Simulation summary

We ran DFT-LDA on MoPt₂Si₃ (Pmc2₁, no. 26) and found that its electronic density of states near the Fermi level (within about 0.4 eV) is 0.225 states/eV per atom.
When Co₉TaTiW (P4mm, no. 99) is calculated with DFT (PBE), the electronic density of states near the Fermi level (within about 0.4 eV) is 0.997 states/eV per atom.
When Se₈SiSn₃ (C2/m, no. 12) (in the unit cell of Ti₃SiSe₈) is calculated with DFT-LDA, the electronic density of states near the Fermi level (within about 0.4 eV) is 0.338 states/eV per atom.
When MoS₃SeTi (P3m1, no. 156) (biaxial ε_∥ = -0.75%, (0001) plane) is calculated with GFN1-xTB (tight binding) (remark: doubtful: it relaxed to a cell whose proportions differ from the given one's by over 8%), the electronic density of states near the Fermi level (within about 0.4 eV) is 0.480 states/eV per atom, the strain energy per atom is 1.037 meV per atom and the mean in-plane normal stress in the tension-positive convention is -1.294 GPa.
We ran rev-vdW-DF2 on As₄IN (P3m1, no. 156) and found that its electronic density of states near the Fermi level (within about 0.4 eV) is 0.326 states/eV per atom.
When lautite (CuAsS) (Pnma) is calculated with WC, the electronic density of states near the Fermi level (within about 0.4 eV) is 0.095 states/eV per atom.
We ran DFT (PBEsol) on Li2Fe2PAs (P4mm) (spins alternating (100) planes) and found that its electronic density of states near the Fermi level (within about 0.4 eV) is 0.556 states/eV per atom and its maximum local spin moment is 0.001 Bohr magnetons.
We ran r2SCAN meta-GGA on Be₁₂Co (I4/mmm, no. 139) and found that its electronic density of states near the Fermi level (within about 0.4 eV) is 0.154 states/eV per atom.